Calculated properties

With r²SCAN+rVV10, we obtain for the neutral Te$_{\mathrm{Se}}$ defect (site 2 of 4) in triclinic TaMo$_3$Se$_4$Te$_4$ [#1] (supercell size: 24 atoms) a density of states within about 0.4 eV of the Fermi level of 0.268 states/eV per atom.
Calculations on monoclinic SrCaAg(110) surface [#12] (12.1-Å-thick slab) with r²SCAN yield a mean distance to the nearest neighbour of 3.100 Å, a distance between the film's outermost nuclei of 11.21 Å and a shortest distance between two atoms of 2.940 Å.
With N12, we obtain for monoclinic Sn$_3$PtS$_5$Te$_3$ [#8] a density of states within about 0.4 eV of the Fermi level of 0.226 states/eV per atom.
Calculations on tetragonal YCuOS [#129] with r²SCAN yield a hole mass (harmonic mean over directions) of 0.890 m_e.
With HSE06, we obtain for Zn substituting for B in Ga₂BAs₂Sb [Cm] (sublattice concentration 1/5) (remark: doubtful: it includes the strain energy of another functional's geometry) a substitution energy of 0.0 eV.
With r²SCAN, we obtain for the Pt$_{\mathrm{Ir}}$ defect (site 1 of 2) in tetragonal Zr$_2$MnIr$_2$CuAl$_2$ [#115] (1 in every 8 substituted) a lattice constant a of 4.399 Å, a lattice constant c of 6.309 Å, a mean distance from the doped site to its 8 nearest neighbours of 2.708 Å and a change in volume per atom of 0.291 %.
Calculations on monoclinic Au$_3$O$_4$ [#14] with SCAN+rVV10 yield a density of states within about 0.4 eV of the Fermi level of 0.359 states/eV per atom.
Calculations on the neutral Vac$_{\mathrm{Ga}}$ defect (site 3 of 4) in tetragonal Y$_2$ScGa$_9$ [#123] (48-atom cell, chemical potentials of the pure elements) with HSE06 (remark: doubtful: it includes the strain energy of another functional's geometry) yield a formation energy of 0.8 eV.
Calculations on cubic TaRu$_2$Fe(110) surface [#225] (4.3-Å-thick slab) with r²SCAN yield a computed band gap of 0.0 eV.
Calculations on the Pb$_{\mathrm{In}}$ defect (4-fold site) in a sheet of zinc thioindate (1 in every 8 substituted) with HSE06 (remark: doubtful) yield a work function of 6.0 eV.
Calculations on the Sn$_{\mathrm{Tl}}$ defect (8-fold site) in shandite-type Pd$_3$Tl$_2$S$_2$ (1 in every 8 substituted) with r²SCAN+rVV10+SOC yield a density of states within about 0.4 eV of the Fermi level of 0.480 states/eV per atom.
With r²SCAN, we obtain for monoclinic Ga$_4$Al$_2$P$_3$Sb$_3$ [#6] a lattice constant a of 7.116 Å, a lattice constant b of 4.108 Å and a lattice constant c of 10.07 Å.
Calculations on CaAgTeI [C2/m] with rev-vdW-DF2 yield a hole mass (harmonic mean over directions) of 0.502 m_e.
With r²SCAN, we obtain for orthorhombic CoPt$_3$(110) surface [#47] (6.6-Å-thick slab) a net magnetic moment of 0.9 μB/atom.
Calculations on a neutral Cr vacancy (site 1 of 3) in Ti3Cr3CN5 [P3m1] (48-atom cell, from the pure elements) with PET-OMat-S (machine-learned potential) (remark: not the ground state) yield a formation energy of 2.4 eV.
With HISS, we obtain for tetragonal Fe$_4$CoPd$_2$Ni [#139] a net magnetic moment of 2.0 μB/atom.
Calculations on tetragonal ScHfTi$_2$Sb$_2$ [#107] with LDA yield a density of states within about 0.4 eV of the Fermi level of 0.876 states/eV per atom.
Calculations on the C$_{\mathrm{B}}$ defect in orthorhombic W$_2$NiB$_2$ [#71] (1 in every 14 substituted) with PBEsol yield a substitution energy of 2.1 eV.
When As2Se3 (phase not stated) is measured, the formation enthalpy is -102.6 kJ/mol. With r²SCAN+D3(BJ), we obtain for monoclinic diarsenic triselenide [#12] a formation energy of -0.1 eV/atom.
Calculations on rhombohedral K$_3$TiCl$_6$ [#148] with r²SCAN+D3(BJ)-ATM (remark: doubtful: it includes the strain energy of another functional's geometry) yield a formation energy of -2.2 eV/atom.
With PBEsol0, we obtain for orthorhombic CsLiFeS$_2$ [#67] a net spin moment of the cell of 24 μB and a largest spin moment on one atom of 3.509 μB.
With PBEsol, we obtain for the N$_{\mathrm{C}}$ defect in hexagonal Ti$_4$AuZnC$_2$ [#187] (1 in every 8 substituted) a density of states within about 0.4 eV of the Fermi level of 0.690 states/eV per atom.
With r²SCAN+D3(BJ), we obtain for KNa3H4 [Pm-3m] a shear modulus (Hill average) of 18.17 GPa, a Young's modulus (Hill average) of 42.71 GPa, an energy of mixing from KH and NaH in the Fm-3m structure of 54.31 meV/atom, a Poisson's ratio (Hill average) of 0.175, a longitudinal speed of sound in a polycrystal of 5.604 km/s and a transverse speed of sound in a polycrystal of 3.516 km/s.
Calculations on rhombohedral Co$_3$NiCu$_3$ [#160] with MACE-MPA-0 (machine-learned potential) yield a bulk modulus of 170 GPa.
With DD-r²SCANH, we obtain for La substituting for W in ZnWO4 [P2/c] (1 in 4) a net spin moment of the cell of 3 μB and a largest spin moment on one atom of 0.808 μB.
Calculations on the (100) surface of Zr3CoBi [P21/m] (13.5 Å film) with PBEsol yield a density of states within about 0.2 eV of the Fermi level of 0.938 states/eV per atom.
Calculations on monoclinic calcium triphosphide(110) surface [#12] (10.6-Å-thick slab) with LDA yield a density of states within about 0.2 eV of the Fermi level of 0.430 states/eV per atom.
Calculations on trigonal Ru$_4$Rh(10$\bar{1}$1) surface [#164] (9.3-Å-thick slab) with HSE06 yield a work function of 4.7 eV.
Calculations on monoclinic WV$_3$Se$_8$ [#8] with r²SCAN+D3(BJ) yield a formation energy of -0.8 eV/atom.
Calculations on orthorhombic Ti$_2$NbIn(001) surface [#63] (7.1-Å-thick slab) with PBEsol yield a density of states within about 0.2 eV of the Fermi level of 1.457 states/eV per atom.
With r²SCAN+SOC, we obtain for monoclinic Ba$_2$Ag$_2$Cu$_2$SeS$_3$ [#8] a formation energy of -1.1 eV/atom.
Calculations on a neutral Se-on-Ta antisite in TaNb2WSe8 [Pmm2] (48-atom cell, from the pure elements) with HSE06+D3(BJ) (remark: doubtful: it includes the strain energy of another functional's geometry) yield a formation energy of 3.5 eV.